Within DFT-PBEsol, a single adatom of Ru on Cu(111) with one quarter of its top-layer sites taken by Mn (remark: the same calculation in r2SCAN+rVV10 missed its lab check on metal adatoms; functionals disagree on its spin; the added element's arrangement is assumed) is found to have a ΔE$_{ads}$ from the free atom (negative = exothermic) of -4.892 eV.

an individual Mn atom on the (0001) surface of Ru was studied in RPBE (remark: the same calculation in r2SCAN+rVV10 missed its lab check on metal adatoms), where its ΔE$_{ads}$ from the free atom (negative = exothermic) equals -3.055 eV.

one Ru atom adsorbed on two Ta monolayers grown pseudomorphically on W(110) was studied in r²SCAN+rVV10 (remark: this method missed its lab check on metal adatoms; the added element's arrangement is assumed), where its ΔE$_{ads}$ from the free atom (negative = exothermic) equals -6.639 eV.